First-principles data

LDA predicts that the (001) facet of elemental ruthenium (Ru) (Fm-3m, cubic) (3.7 Å thin film) has a vacuum work function of 5.11 eV. In experiments on Ru (P63/mmc), the work function is 5.52 eV ((001) face).

PBE gives the (10-10) surface of SiC (P63/mmc) (9.9 Å film) a vacuum work function of 5.96 eV. In experiments on SiC (phase not stated), the work function is 3.5 eV (effective Richardson value, thermionic emission).